## ZrGe5N8 (space group R-3m)
MS1 results
formation enthalpy: -0.1 eV per atom